W2NiCu (space group I-4m2)
functional: DFT (r2SCAN)
largest site-resolved magnetic moment: 0.28 μB
saturation magnetization: 0.15 T
magnitude of the spin polarization at the Fermi level: 54 %
energy gain of the FM state over the most stable alternative spin configuration: 6 meV per magnetic atom